Compound	Space group	System	Method	Remark	Defect formation enthalpy ΔH$_f$ [eV]
Hf6NbSn2	P31m	neutral Nb-on-Hf antisite (11-fold site), 27-atom cell, from the pure elements	DFT (PBEsol)	-	0.69
GeSi$_2$C$_2$Sn	P6$_3$mc, #186	neutral Sn-on-Ge antisite, 36 atoms per supercell, pure elements as reference	DFT (PBEsol)	-	1.42
Sr$_4$HfO$_6$	R-3c, #167	neutral H interstitial defect, 44 atoms per supercell, pure elements as reference	DFT (PBEsol)	-	2.00
Hf2Rh	Fd-3m	neutral Hf-on-Rh antisite, 24-atom cell, Rh-rich	r²SCAN+SOC	doubtful: it includes the strain energy of another functional's geometry	3.08
HfSiS	P4/nmm, #129	neutral interstitial Si, 24 atoms per supercell, pure elements as reference	PET-OMAD-S (machine-learned potential)	-	4.69
CaW2B6	Immm	neutral N interstitial, 27-atom cell, from the pure elements	r2SCAN meta-GGA	-	1.23
CdZn$_2$O$_3$	P2$_1$, #4	neutral Zn monovacancy (site 1 of 2), 24 atoms per supercell, pure elements as reference	r2SCAN meta-GGA	-	6.04
BaAu$_2$O$_2$	I4$_1$/amd, #141	neutral Au monovacancy, 30 atoms per supercell, pure elements as reference	r2SCAN meta-GGA	-	0.88
BiSb$_5$Se$_6$Te$_3$	P1, #1	neutral interstitial Bi, 30 atoms per supercell, pure elements as reference	LAK	doubtful: it includes the strain energy of another functional's geometry	3.10
W$_4$MoS$_{10}$	R3m, #160	neutral S monovacancy (site 8 of 10), 45 atoms per supercell, pure elements as reference	PET-OMAD-S+D3(BJ) (machine-learned potential)	-	3.65
Bi$_4$S$_3$Te$_3$	Cm, #8	neutral Te-on-Bi antisite (site 3 of 4), 30 atoms per supercell, pure elements as reference	r²SCAN+rVV10	doubtful: it includes the strain energy of another functional's geometry	1.88
In$_3$AlN$_4$	Pc, #7	neutral N monovacancy (site 3 of 4), 32 atoms per supercell, pure elements as reference	r²SCAN+rVV10	-	2.83
zirconium trialuminide	C2/m, #12	neutral H interstitial defect, supercell of 32 atoms, under aluminum-rich conditions	r2SCAN meta-GGA	-	0.41
TaNbN2	P-3m1	neutral Nb vacancy, 36-atom cell, from the pure elements	optB88-vdW	doubtful: it includes the strain energy of another functional's geometry	2.68
AgSn$_2$Sb$_3$	Cc, #9	neutral Ag-on-Sn antisite (site 2 of 2), 36 atoms per supercell, pure elements as reference	SG4	doubtful: it includes the strain energy of another functional's geometry	0.78
Mg2GaAl3O8	R3m	neutral Al-on-Mg antisite (4-fold site), 56-atom cell, from the pure elements	r2SCAN meta-GGA	-	1.15
LaAu$_9$Zn$_3$	P-1, #2	neutral Zn-on-Au antisite (12-fold site), 26 atoms per supercell, pure elements as reference	r2SCAN meta-GGA	-	-0.06
La$_2$Pd$_4$GaAs$_3$	P-4m2, #115	neutral B interstitial defect, 30 atoms per supercell, pure elements as reference	HSE06 hybrid DFT	doubtful: it includes the strain energy of another functional's geometry	2.42
YCoAl5	P4/mmm	neutral Y vacancy, 28-atom cell, from the pure elements	SevenNet-0 (machine-learned potential)	-	2.18
Sr2TiCrO6	Fm-3m	neutral O vacancy, 40-atom cell, from the pure elements	DFT (PBEsol)	-	3.68
tetragonal palladous oxide	-	neutral O monovacancy, supercell of 32 atoms, under oxygen-rich conditions	MACE-MPA-0 (machine-learned potential)	-	2.81
Cd$_2$Hg$_2$Se$_3$Te	P3m1, #156	neutral Hg-on-Cd antisite (next to 1 Se and 3 Te), 32 atoms per supercell, pure elements as reference	DFT-LDA	doubtful: it includes the strain energy of another functional's geometry	0.39
Pd$_9$Cu$_2$Bi	P4/mmm, #123	neutral Bi-on-Cu antisite, 24 atoms per supercell, pure elements as reference	HSE06 hybrid DFT	doubtful: it includes the strain energy of another functional's geometry	-1.18
La$_3$Ga$_3$Al	P-1, #2	neutral La monovacancy (next to 2 Al, 6 Ga and 4 La), 28 atoms per supercell, pure elements as reference	DFT (PBEsol)	-	2.65